DFT results

At the DFT (PBEsol) level, zinc-blende BeSe (F-43m) shows a longitudinal sound speed in the polycrystalline material of 5.911 km/s, a polycrystalline shear wave velocity of 3.524 km/s and a θD from elastic constants of 452.3 K.